Calculated properties

Compound & Symmetry & Theory & Remark & net magnetic moment μ [μB/atom] \\
\hline
Ca7MnZr8(BO3)16 & R-3 & DFT-r2SCAN & the magnetic order is undecided & 0.1 \\
Ag2MgSiTe4 & I-4 & DFT-r2SCAN & - & 0.0 \\